Computed values

Calculations on hexagonal tantalum heminitride (P-31m, No. 162) with r2SCAN yield a thermal pressure coefficient along the a axis at 300 K of 4.5 MPa/K, a compressive thermal stress along b per unit temperature rise in a fixed cell at 300 K of 4.5 MPa/K and a ∂Pc/∂T at constant strain at 300 K of 4.5 MPa/K.

Calculations on 211 MAX phase Ti2AlC with r2SCAN yield a thermal pressure coefficient along the a axis at 300 K of 3.1 MPa/K, a compressive thermal stress along b per unit temperature rise in a fixed cell at 300 K of 3.1 MPa/K and a ∂Pc/∂T at constant strain at 300 K of 2.7 MPa/K.

Calculations on Cu4SiP8 (I41/a, No. 88) with r2SCAN yield a thermal pressure coefficient along the a axis at 300 K of 3.4 MPa/K, a compressive thermal stress along b per unit temperature rise in a fixed cell at 300 K of 3.4 MPa/K and a ∂Pc/∂T at constant strain at 300 K of 3.1 MPa/K.

With r2SCAN+U, we obtain for rutile molybdenum(IV) oxide a thermal pressure coefficient along the a axis at 300 K of 2.8 MPa/K, a compressive thermal stress along b per unit temperature rise in a fixed cell at 300 K of 2.8 MPa/K and a ∂Pc/∂T at constant strain at 300 K of 3.1 MPa/K.